Calculated properties

* 4H-SiC (space group P6_3mc), P_Si–Vac_Si pair, on the hexagonal site of Si and the quasi-cubic site of Si, net spin 1 μB at charge -2 and 0 μB at charge -3: HSE06 E(−2/−3) - E_VBM 2.72 eV, E_CBM - E(−2/−3) 0.42 eV
* diffusion of subsurface O toward the Ir(100) surface, 1.7 O atoms/nm², from its most stable site 2.15 to 4.3 Å deep to that up to 2.15 Å deep: r2SCAN+rVV10 on rescaled rev-vdW-DF2 geometries (remark: not checked against measurements; the real surface reconstructs, unlike this one; the saddle leads to a state with a displaced host atom; not the effective barrier, as the route passes a lower minimum that would trap the atom) energy of the saddle point relative to the starting site, without zero-point energy 1.01 eV
* amorphous In-Zn oxide (In:Zn = 1:3), Zn atom (bonded to 4 O at 1.90 to 2.03 Å) (the highest in coupling of 4 such), defect-free, quenched sample 5: r2SCAN (remark: such values missed their lab check; a learned potential made the glass) nuclear quadrupole coupling constant C_Q of ⁶⁷Zn 33.8 MHz, asymmetry ηQ of the quadrupole coupling tensor 0.47
* wurtzite AlN (space group P63mc), Sc on Al's site next to interstitial N, charge -1, atom: Sc with 5 N at 2.05 to 2.11 Å, part of the defect: HSE06 ΔSCF on r2SCAN geometries (remark: such values missed their lab check, which had only other elements) Sc 2p XPS chemical shift vs. Sc on the Al site (q = 0) -1.35 eV
* cleavage by F⁻ in water of the Si–N bond of a corner Si(OH)-NH unit in the silicon nitride cage cluster Si4(NH)6 with its remaining corners capped by H, 3 further explicit waters, etchant at 1 mol/L, associative path: ωB97M-V/C-PCM//B3LYP-D4 (remark: this method missed its lab check; ωB97M-V's Si-N barriers are far below those from measured etch rates) lg(k/s⁻¹) per bond from Eyring theory at 25 °C and c(etchant) = 1 mol/L 3.0
* the reaction (CH3)2NNH2* → N(CH3)2* + NH2* on Mo(110) precovered with 1.7 PhEt per nm², 1.75 nm² cell, PhEt: ethylbenzene: r2SCAN+rVV10//rev-vdW-DF2 (remark: the same calculation in rev-vdW-DF2 missed its lab check on clean surfaces' barriers; the search may have missed a lower arrangement of the layer; the clean surface's cell may differ in width) transition-state energy relative to that on the clean surface, both referenced to the gas phase 0.60 eV
* CH3 adsorbed on Si-terminated PtSi(011) (axes b < a < c) precovered with 17.7 Pt per nm², 1.58 nm² cell: rev-vdW-DF2 (remark: this method missed its lab check on clean surfaces) adsorption energy, with more negative values meaning stronger binding -2.20 eV, change in adsorption energy relative to the clean surface (positive = weaker binding) 0.83 eV
* θ-Al2O3 (space group C2/m), F_O–H_i pair, charge -1, spin 1/2, on the O site with 3 Al at a mean 1.83 Å, about C1 symmetry, nucleus: Al with 6 O at 1.79 to 2.03 Å, 3.24 Å from the atom with the most spin: PBEsol on HSE06 geometries (remark: this charge is never the stable one; the isotropic part lacks core polarization) isotropic ²⁷Al HFCC 83.2 MHz, b(²⁷Al) = (A∥ − A_iso)/2 2.18 MHz
* Ga_Hf defect near the interface between amorphous HfO2 and the amorphous In3GaZn2O8 beneath it, 1.4 Å into the amorphous HfO2 from interface 1, at a site bonded to 6 O: HISS (remark: one site in one model; shallow levels aren't counted) preferred charge state for a Fermi level at the valence band top of amorphous In3GaZn2O8 0.00 e, defect charge state with the Fermi level at the conduction band edge of amorphous In3GaZn2O8 -1 e
* Ti3AlC(001)/a-HfO2/Ti3AlC(001) MIM structure, added O atom (bonded to 1 Al at 1.85 Å, 1 Hf at 2.02 Å and 2 Ti at 2.22 to 2.36 Å; 1.2 Å outside the electrode's outer plane) at interstitial O (1.2 Å outside the electrode's outer plane) in a stack: LAK ΔSCF on r2SCAN geometries (remark: atoms' shifts narrowly missed their lab check; one small model of the interface; includes a wider rearrangement of the stack; the stack's own moments are left out; the oxide's binding energies are probably too high) Fermi-level-referenced O 1s binding energy (calibrated with one measured line) 530.90 eV
* zinc indium gallium oxide (ZnInGaO4) (space group R3m), Pb_In defect, ordered model, charge +1, no free-carrier scattering, 1e20 defects/cm³, averaged over directions: PBEsol (partly with r2SCAN force constants) + T-matrix and Boltzmann transport (remark: the same calculation in r2SCAN missed its lab check on dopants that give free carriers; the defect's scattering is probably a little low; the real, disordered material conducts heat much less well; probably a little high, from the phonon mesh) relative reduction in κph (300 K) 12 %, defect-induced thermal resistivity at 300 K 5.9 m K/kW
* zinc-blende ZnS, Vac_S–H_i pair, charge -1: r2SCAN (remark: such values missed their lab check, which had only other elements) average change in zinc 2p binding energy from its perfect-crystal value for 2 atoms 1.9 Å from the defect center (initial-state approximation) -0.30 eV, average change in zinc 2p binding energy from its perfect-crystal value for 2 atoms 2.4 Å from the defect center (initial-state approximation) -0.85 eV, average change in sulfur 2p binding energy from its perfect-crystal value for 3 atoms 3.4 Å from the defect center (initial-state approximation) -0.37 eV, defect-induced change in the 2p binding energy of one sulfur atom 3.5 Å from the center of the defect (initial-state model, relative to the perfect crystal) -0.37 eV, average change in sulfur 2p binding energy from its perfect-crystal value for 2 atoms 3.6 Å from the defect center (initial-state approximation) -0.49 eV, average change in sulfur 2p binding energy from its perfect-crystal value for 2 atoms 3.7 Å from the defect center (initial-state approximation) -0.24 eV
* transfer of one hydrogen atom from CH3OH* to the surface, leaving CH2OH*, on Rh(111) initially covered with 1.9 EtCp groups/nm², 1.57 nm² cell: rev-vdW-DF2 (remark: this method missed its lab check on clean surfaces' barriers; it binds differently on the clean surface; the clean surface's cell may differ in width) transition-state energy relative to that on the clean surface, both referenced to the gas phase 0.29 eV
* antiparallel BL SnS2 in the AbC AcB → AbC BaC sliding transition, at +4% biaxial strain, sites lettered from the bottom, anions in capitals: rev-vdW-DF2 (remark: not checked against measurements; this method probably binds layers somewhat too strongly) layer-layer binding energy 17.15 meV/Å^2, sliding activation barrier Ea 26.13 meV per unit cell, area-normalized sliding barrier 2.064 meV/Å^2
* N dangling bond backed by two Si in which Se replaces the N, close to the interface of Si3N4 and the polar faces of Al0.25Ga0.75N, 3.3 Å into the amorphous Si3N4 from interface 1, the metal face, (0001), of Al0.25Ga0.75N against Si3N4: HSE06 (remark: one site in one model) net spin moment, q = 0 0.00 μ_B, d_min of the Se atom (bond to Si, q = 0) 2.212 angstrom, net atomic charge on the Se atom from IAO population analysis, charge state 0 -0.33 e
* hydroxylated hexagonal La2O3(0001) surface at a coverage of 10.0 OH nm⁻², C atom (in C9H24N3Zr; bonded to 3 H and C; one of 3 alike) of the adsorbed product of the step O-H* + Zr(NEtMe)4 → O-Zr(NEtMe)3* + HNEtMe, coverage 0.83 per nm²: HSE06 ΔSCF on r2SCAN+rVV10 geometries (remark: its lab check passed, but had no case like this; one of several forms of this termination; the surface is metastable, as it has a lower form; the product may have lower forms; a little less sure, as it converged slowly) binding energy Eb of the carbon 1s level with respect to the vacuum level of the surface without adsorbates (calibrated to one measured line) 288.87 eV